DFT results

At the MACE-MPA-0 (machine-learned potential) level, Ge2SnTiO6 (space group Fm-3m) shows an E_form of -1.6 eV per atom. At the MACE-MPA-0 (machine-learned potential) level, MgPtO3 (space group P6_322) (remark: without LO-TO splitting) shows a maximum zone-center phonon frequency (no LO-TO splitting) of 594 1/cm.